Computed values

amorphous Ta50Si20N30, without spin, neighbours within 0.45 Å of the summed covalent radii by r2SCAN meta-GGA (remark: a learned potential made the glass) => mean number of Si neighbours of N 0.08, mean number of Ta neighbours of N 4.90, mean number of N neighbours of Si 0.12, mean number of Si neighbours of Si 1.15, mean number of Ta neighbours of Si 6.89, mean number of N neighbours of Ta 2.94
amorphous phase of W50Si20N30, spin-unpolarized, bonds defined by d ≤ r_cov(A) + r_cov(B) + 0.45 Å by r2SCAN meta-GGA (remark: a learned potential made the glass) => mean number of Si neighbours of N 0.43, mean number of W neighbours of N 4.01, mean number of N neighbours of Si 0.65, mean number of Si neighbours of Si 0.73, mean number of W neighbours of Si 6.41, mean number of N neighbours of W 2.41